Computed values

Within optB88-vdW//rev-vdW-DF2, SiCl3N(CH3)2(ads) → N(CH3)2(ads) + SiCl3(ads) on NiSi2(111) with Si termination (remark: the same calculation in rev-vdW-DF2 missed its lab check; only an estimate, as no saddle converged; further bonds break past the saddle) is found to have an activation energy from the adsorbed reactant of 0.69 eV and an E_TS relative to the gas-phase reactant of -0.06 eV.